According to DFT (LDA), HfFePd6 [P4/mmm] (-0.8% biaxial strain in the (001) plane) has a net magnetic moment μ of 0.54 μB per atom.